{"formula": "CdHg4S2Se3(010) surface", "sg": "Imm2", "case": "8.5-Å-thick slab", "xc": "r2SCAN", "specific surface energy [J m-2]": 0.23}
{"formula": "Cs2N3Cl", "sg": "P4/mbm", "xc": "r2SCAN", "remark": "doubtful", "hole effective mass (harmonic mean over directions) [m_e]": 2.766}
{"formula": "Ni3RhAg2Cu6", "sg": "I4mm", "xc": "PBEsol", "electronic density of states near the Fermi level (within about 0.4 eV) [states/eV per atom]": 1.097, "spin polarization near E_F [%]": -17.83, "largest local spin magnetic moment μ_spin [μ_B]": 0.330, "mixing energy relative to Rh2AgCu3 and Ni2AgCu3 in the P4/mmm structure [meV per atom]": 3.414}
{"formula": "LaRhNiAl2(100) surface", "sg": "P4/nmm", "case": "6.4-Å-thick slab", "xc": "PBEsol", "specific surface energy [J m-2]": 1.55}
{"formula": "AuNiBi", "sg": "F-43m", "case": "neutral Au antisite on the Bi site, 24-atom supercell, referenced to the pure elements", "xc": "r2SCAN", "defect formation energy [eV]": 0.82}
{"formula": "Hf3Sn2Se5Te5", "sg": "P1", "case": "neutral Se monovacancy (site 2 of 5), 30-atom simulation cell", "xc": "rev-vdW-DF2", "electronic density of states near the Fermi level (within about 0.4 eV) [states/eV per atom]": 0.253}
{"formula": "RuCo2PtAl4", "case": "(11-20)-cut slab, ~8 Å slab cut parallel to {110} of the cubic parent structure, with Si occupying the outermost Al sites", "xc": "r2SCAN", "electronic density of states near the Fermi level (within about 0.2 eV) [states/eV per atom]": 0.358, "spin polarization near E_F [%]": 8.58, "largest local spin magnetic moment μ_spin [μ_B]": 1.412}
{"formula": "GeCr2VSeS5", "sg": "P1", "xc": "r2SCAN", "electronic density of states near the Fermi level (within about 0.4 eV) [states/eV per atom]": 0.294, "spin polarization near E_F [%]": 37.49, "largest local spin magnetic moment μ_spin [μ_B]": 2.984}
{"formula": "Rh5PtAl6", "sg": "Cmmm", "xc": "PBEsol", "electronic density of states near the Fermi level (within about 0.4 eV) [states/eV per atom]": 0.314}
{"formula": "cubic BaZrO3", "sg": "Pm-3m", "xc": "HSE06", "lattice constant a [Å]": 4.192, "experimental value": "a = 4.2 Å (cubic perovskite)"}
{"formula": "FeCo5Pd2(11-20) surface", "sg": "P3m1", "case": "5.1-Å-thick slab", "xc": "HSE12", "calculated VBM–CBM gap [eV]": 0.00}
{"formula": "LaY2ScO6", "sg": "Cm", "case": "(010) surface, 7.4 Å film", "xc": "HSE06", "mean nearest-neighbour distance [Å]": 2.113, "distance between the top and bottom atomic planes of the slab [Å]": 6.195, "minimum nearest-neighbour distance [Å]": 1.963}
{"formula": "CaCuBi", "sg": "P4/nmm", "case": "substitutional Sn impurity at the Bi site, 1/8 substitution", "xc": "r2SCAN+SOC", "remark": "doubtful: it includes the strain energy of another functional's geometry", "substitutional energy [eV]": -0.11}
{"formula": "potassium cuprate(III)", "sg": "Cmcm", "case": "(100) slab, 11.2-Å-thick slab", "xc": "HSEsol", "calculated VBM–CBM gap [eV]": 2.27}
{"formula": "martensitic NbCo2Sn", "case": "neutral Sn monovacancy (14-fold site), 32-atom simulation cell", "xc": "HSE03", "electronic density of states near the Fermi level (within about 0.4 eV) [states/eV per atom]": 0.230, "spin polarization near E_F [%]": 53.79, "total spin moment m_s of the cell [μ_B]": 20.09, "largest local spin magnetic moment μ_spin [μ_B]": 1.653}
{"formula": "Y8CTe3S3", "sg": "R-3m", "case": "substitutional P impurity at the S site, 1/6 substitution", "xc": "r2SCAN", "lattice constant a [Å]": 8.000, "unit-cell edge length c [Å]": 21.02, "average distance from the dopant site to its 6 nearest neighbors [Å]": 2.743, "change in average atomic volume [%]": 0.568}
{"formula": "Y8ZnAs3Te4", "sg": "R-3m", "case": "substitutional Si impurity at the As site, 1/6 substitution", "xc": "r2SCAN", "lattice constant a [Å]": 8.429, "unit-cell edge length c [Å]": 21.19, "average distance from the dopant site to its 6 nearest neighbors [Å]": 2.871, "change in average atomic volume [%]": 0.238}
{"formula": "TaNiSi(10-10) surface", "sg": "P-62m", "case": "10.6-Å-thick slab", "xc": "BEEF-vdW", "electronic density of states near the Fermi level (within about 0.2 eV) [states/eV per atom]": 0.790}
{"formula": "Ag5Cu4(10-10) surface", "sg": "P31m", "case": "4.1-Å-thick slab", "xc": "r2SCAN", "work function φ [eV]": 4.30}
{"formula": "Ca4NBiSe", "sg": "Cmcm", "xc": "HISS", "calculated largest spacing between adjacent energy levels near the Fermi level [eV]": 1.862, "calculated ε(lowest unoccupied) − ε(highest occupied) [eV]": 1.862}
{"formula": "Ir8Co", "sg": "I4/mmm", "case": "(100) surface, 4.0 Å film", "xc": "HISS", "remark": "doubtful: it includes the strain energy of another functional's geometry", "specific surface energy [J m-2]": 2.73}
{"formula": "ScAsTe", "sg": "P4/nmm", "case": "substitutional P impurity at the As site, 1/8 substitution", "xc": "HSE06", "substitutional energy [eV]": 0.22}
{"formula": "germanium dioxide(110) surface", "sg": "C2/m", "case": "11.3-Å-thick slab", "xc": "HISS", "remark": "doubtful: it includes the strain energy of another functional's geometry", "specific surface energy [J m-2]": 1.92}
{"formula": "TaSnSe2", "sg": "P6_3/mmc", "case": "neutral Ta monovacancy, 32-atom simulation cell", "xc": "HSE06", "electronic density of states near the Fermi level (within about 0.4 eV) [states/eV per atom]": 0.326}
{"formula": "CuHgInTe3", "sg": "Cm", "case": "neutral Cu antisite on the Te site (next to 1 Cu, 1 Hg and 2 In), 36-atom simulation cell", "xc": "r2SCAN", "average outward relaxation of the first-neighbor shell around the defect [Å]": -0.235, "maximum host-atom displacement [Å]": 0.434}
{"formula": "SrCaHf2Sb4", "sg": "P2/m", "xc": "SCAN+rVV10", "electronic density of states near the Fermi level (within about 0.4 eV) [states/eV per atom]": 0.217}
{"formula": "CaPS3", "sg": "P2_1/c", "case": "substitutional Ge impurity at the P site, 1/8 substitution", "xc": "LDA", "total spin moment m_s of the cell [μ_B]": 0.989, "largest local spin magnetic moment μ_spin [μ_B]": 0.154}
{"formula": "Nb3Cu2(110) surface", "sg": "I4/mmm", "case": "9.2-Å-thick slab", "xc": "PBEsol", "work function φ [eV]": 4.68}
{"formula": "CaSc2Pt3(101) surface", "sg": "P4/mmm", "case": "12.4-Å-thick slab", "xc": "r2SCAN", "calculated VBM–CBM gap [eV]": 0.00}
{"formula": "Cs2ZrCl4Br2(100) surface", "sg": "C2/m", "case": "12.8-Å-thick slab", "xc": "r2SCAN+SOC", "remark": "doubtful: it includes the strain energy of another functional's geometry", "specific surface energy [J m-2]": 0.11}
{"formula": "Mn2Fe3", "sg": "C2/m", "xc": "PBEsol+DMFT", "highest long-lived on-site d-electron moment in the paramagnetic (PM) phase [μ_B]": 0.759, "largest instantaneous d-shell moment m_inst [μ_B]": 2.115, "ratio of the quasiparticle effective mass to the band mass": 1.929}
{"formula": "PbSn2Te3(010) surface", "sg": "Immm", "case": "12.7-Å-thick slab", "xc": "HISS+SOC", "electron affinity (EA) [eV]": 3.85}